First-principles data

The (010) surface of YAgSi in Pnma (8.3 Å film) was studied in r2SCAN meta-GGA, where its surface energy equals 1.53 J/m².

Within GAM, the (001) surface of TiMnSb in P4/nmm (6.0 Å film) is found to have a surface energy of 0.35 J/m².

The (100) surface of Ba2CdBi2 in Cmc21 (5.0 Å film) was studied in r2SCAN meta-GGA, where its surface energy equals 0.54 J/m².

Within PBEsol+SOC, the (010) surface of InAl2AsSb2 in Imm2 (12.9 Å film) (remark: doubtful: it includes the strain energy of another functional's geometry) is found to have a surface energy of 0.62 J/m².

Within HISS, AgAu$_3$Sn (110) in C2/c (9.1 Å slab) (remark: doubtful: it includes the strain energy of another functional's geometry) is found to have a surface energy of 0.69 J/m².

Ca$_2$MgNi$_2$ (100) in Immm (6.2 Å slab) was studied in HSE06 hybrid DFT (remark: doubtful: it includes the strain energy of another functional's geometry), where its surface energy equals 0.93 J/m².

The (100) surface of SrAuP in Immm (4.3 Å film) was studied in PET-OMat-S (machine-learned potential), where its surface energy equals 0.69 J/m².

MgB (11$\bar{2}$0) in R$\bar{3}$m (6.2 Å slab) was studied in HISS (remark: doubtful: it includes the strain energy of another functional's geometry), where its surface energy equals 1.79 J/m².

Ag$_2$GeTe$_3$ (010) in Imm2 (13.1 Å slab) was studied in HSE06 hybrid DFT (remark: doubtful: it includes the strain energy of another functional's geometry), where its surface energy equals 0.16 J/m².

Within HSE06 hybrid DFT, TiIrO$_4$ (100) in Pmn2$_1$ (9.2 Å slab) (remark: doubtful: it includes the strain energy of another functional's geometry) is found to have a surface energy of 1.94 J/m².

Pb$_4$SnSeTe$_4$ (110) in I4mm (6.4 Å slab) was studied in DFT (PBEsol), where its surface energy equals 0.16 J/m².

barium metavanadate (010) in C2/m (5.6 Å slab) was studied in MS0 (remark: doubtful: it includes the strain energy of another functional's geometry), where its surface energy equals 0.21 J/m².